crystal & case & functional & remark & result \\
\hline
hydroxylated α-cristobalite SiO$_{2}$(101) (single silanols, 4.9 OH/nm²) & band of the twist of CH2 bonded to C and N (one mode per cell) at the reacting site before the step O-Hf(NEtMe)(OH)2* + H2O → O-Hf(OH)3* + HNEtMe (earlier: Hf(NEtMe)4 binds at O-H and loses NEtMe as HNEtMe, then H2O replaces the grafted group's NEtMe with OH, releasing HNEtMe (twice)), cell area 1.6 nm² & GGA-PBEsol & such values missed their lab check in r2SCAN+rVV10 & harmonic frequency ω 1283 cm⁻¹ \\
amorphous Si3N4 with 4.3 F and 4.3 NH per nm² & band of the N-H stretch of hydrogen-bonded NH bonded to two Si (2 modes per cell), cell area 1.2 nm² & rev-vdW-DF2 & such values missed their lab check in r2SCAN+rVV10; one small patch, and a learned potential made the glass & harmonic band position averaged over modes with intensities as weights 3409 cm⁻¹ \\